Calculated properties

HSE06 run on ordered Cd₀.₇₅Zn₀.₂₅Se in R3m, No. 160, 2 GPa (remark: without LO-TO splitting) finished: highest Γ-point phonon frequency = 231 1/cm